Simulation summary

With RPBE on r2SCAN geometries, we obtain for Bi on W's site in amorphous Ta40W35Si25 (mean over sites) (remark: not checked against measurements; a learned potential made the glass; only 1 site gave a value; sites were chosen for an easy hop of the host's atom) a barrier to jump into a neighbouring W vacancy of 0.16 eV.
Calculations on Zr_W substitutional defect in amorphous WSi2 (mean of the per-site values) with PBEsol on r2SCAN geometries (remark: not checked against measurements; a learned potential made the glass; other atoms move most in some hops; only 2 sites gave a value; sites were chosen for an easy hop of the host's atom) yield a barrier to jump into a neighbouring W vacancy of 0.63 eV and a vacancy-hop activation energy relative to W self-diffusion (migration barrier difference minus binding energy) of -1.94 eV.